- NiPS3 (C2/m, No. 12), neutral Ni-on-S antisite defect (site 2 of 2), supercell of 30 atoms: rev-vdW-DF2 total spin moment per cell 0.000 μ_B, largest on-site spin moment 1.023 μ_B
- Zn2NCl (P3m1, No. 156), neutral Zn monovacancy (3-fold site), biaxially strained by +2% in the (0001) plane (ordered-cell indices), supercell of 36 atoms: PBE+D3(BJ) average outward movement of the atoms coordinating the defect site 0.332 Å, maximum change in position of a host atom 0.335 Å
- indium aluminum arsenide In5AlAs6 (P3m1, No. 156), neutral As monovacancy (site 3 of 6), supercell of 36 atoms: r2SCAN meta-GGA (remark: doubtful) total spin moment per cell 1 μ_B
- ordered Hg0.25Zn0.75Te0.75Se0.25 (Cm, No. 8): PET-MAD-S 1.6 (machine-learned potential) enthalpy of formation -0.52 eV per atom